DFT results

With r2SCAN+rVV10, we obtain for acetylacetone (enol) adsorbed on Cu₂O(100) model of the Cu native oxide, with 5.6 bridging OH sites per nm² (slab cell with a surface area of 1.43 nm²) a nearest-neighbor distance from the molecule's O to surface H of 1.80 angstrom and a Bader net charge of the adsorbate of 0.01 e. Calculations on Sb replacing Hf in zircon-type hafnium silicate with DD-RSH-CAM (remark: this method missed its lab check) yield a maximum stable charge state of 1 e and a lowest value of q among the stable charge states of -1 e. Calculations on a Ti interstitial defect in 4H-silicon carbide (polytype 4H, defect charge +1, total spin 3/2, point group close to C3v) with HSE06 yield a N↑ − N↓ summed over all C atoms of 0.74 electrons, a N↑ − N↓ summed over all Si atoms of 0.71 electrons and a N↑ − N↓ summed over all Ti atoms of 1.55 electrons. Calculations on Al₂Nb₃C (P4₁32, no. 213) (r2SCAN-relaxed structure) with LAK + Boltzmann transport with a constant mean free path (remark: the same calculation in r2SCAN missed its lab check) yield an effective carrier density derived from the magnitude of the averaged Hall coefficient at 295 K of 0.530 ×10²² cm⁻³ and a Hall-effect mobility at 295 K per nm of carrier mean free path of 3.47 cm2/V·s.